DFT results

HfO₃Zn (Cm, No. 8) by HSE06 => computed band gap 4.4 eV